First-principles data

| Compound | System | Method | Remark | log10 of the site-normalized net reaction rate in s⁻¹ at 150 °C, with competing channels neglected | log10 of the site-normalized net reaction rate in s⁻¹ at 250 °C, with competing channels neglected | log10 of the site-normalized net reaction rate in s⁻¹ at 350 °C, with competing channels neglected |
|---|---|---|---|---|---|---|
| amorphous SiO₂ with 4.1 OH/nm² | reaction O-H* + AlMe2(OiPr) → O-AlMe(OiPr)* + CH4 (AlMe2(OiPr) = isopropoxodimethylaluminium) at a full inhibitor layer of bis(dimethylamino)dimethylsilane (bound by SiMe2(NMe2)2 + H* → SiC4H12N* + C2H7N; 2.1 per nm²), less one molecule per cell,, 1.45 nm² supercell, gas pressure 10 Pa | transition-state theory on ωB97M-V//r2SCAN+rVV10 | not checked against measurements; one patch of a glass that a learned potential made; the reference layer relaxed to a lower form; the slab has a lower form; with estimated vibrations | -3.4 | -1.1 | -1.4 |